With PBEsol, we obtain for Zr₂La₂O₅Te₂(1 0 1) surface (space group I4/mmm, no. 139) (12.2-Å-thick slab) an ionization energy of 3.35 eV.

Calculations on Au_{Ni} in Cu₂NiCo (space group P6̄m2, no. 187) (1 of 9 replaced) with PBEsol yield a lattice constant a of 2.477 Å, a lattice constant c of 8.315 Å, a mean distance from the doped site to its 12 nearest neighbours of 2.556 Å and a change in volume per atom of 1.893 %.

Calculations on Cu2AlGaSe2Te2 (space group C2) with PET-OMat-S (machine-learned potential) yield a bulk modulus of 53 GPa.

Calculations on Zn_{Ge} in AgMgBaGe₂ (space group I4̄m2, no. 119) (1 of 18 replaced) with r²SCAN yield a substitution energy of 0.65 eV.

Calculations on V6GaN (space group R-3) with SevenNet-0 (machine-learned potential) yield a volume of 12.8 Å³ per atom.

Calculations on Nb_{Ta} in Ta₂TiB₄ (space group Immm, no. 71) (1 of 10 replaced) with MACE-MPA-0 (machine-learned potential) yield a substitution energy of -0.02 eV.

Calculations on Al3NiTe4Br4 (space group P1) with r2SCAN+D3(BJ) yield a magnetic moment of 0.08 μB per atom.

Calculations on V_{Ga}× in Ga₂In₂PAs₃ (space group Fmm2, no. 42) (vs. pure elements, 32 atoms/cell) with HSE06 (remark: doubtful: it includes the strain energy of another functional's geometry) yield a formation energy of 4.39 eV.

With r²SCAN, we obtain for Ni_{Ta} in D022 Al₃Ta (1 of 9 replaced) a density of states within about 0.4 eV of the Fermi level of 0.198 states/eV per atom.

With r²SCAN, we obtain for Pd₄YSb₂(0 0 1) surface (space group P4₂/mnm, no. 136) (10.8-Å-thick slab) a density of states within about 0.2 eV of the Fermi level of 0.563 states/eV per atom.

With r2SCAN+SOC, we obtain for RuMoHf₂(1 1 0) surface (space group P4/mmm, no. 123) (11.4-Å-thick slab) a density of states within about 0.2 eV of the Fermi level of 1.072 states/eV per atom.

Calculations on the (100) surface of CdHgS2 (space group P-4m2) (18.6 Å film) with HISS yield an ionization energy of 6.61 eV.

Calculations on CuAg₇(1 0 0) surface (space group Cmmm, no. 65) (11.7-Å-thick slab) with r²SCAN yield a mean distance to the nearest neighbour of 2.740 Å, a distance between the film's outermost nuclei of 11.17 Å and a shortest distance between two atoms of 2.658 Å.

Calculations on a (010) thin film of Zn₃ZrSc (around 13 Å in thickness, indices relative to the ordered structure's axes) with PBEsol yield a density of states within about 0.2 eV of the Fermi level of 0.898 states/eV per atom.

With r²SCAN, we obtain for Al₂Cu₃Co₂ (space group C2/m, no. 12) a density of states within about 0.4 eV of the Fermi level of 0.608 states/eV per atom.

With HSE06, we obtain for Sn_{Mg} in CaTi2O4-type Al₂MgO₄ (1 of 6 replaced) a substitution energy of 6.94 eV.